B2GP-PLYP-D3(BJ)//ωB97X-D3(BJ) predicts that the gas-phase ion-pair formation e⁻ + Sn(tBu)(NMe2)3 → Sn(NMe2)3⁻ + tBu⁺ + e⁻ (remark: not checked against measurements) has a thermochemical threshold Eth(0 K) of 6.74 eV.
ωB97M-V//ωB97X-D3(BJ) gives dissociative electron attachment to gas-phase AlH₂(OH) forming OH⁻ and AlH₂ (remark: not checked against measurements) a thermochemical threshold Eth(0 K) of 3.88 eV.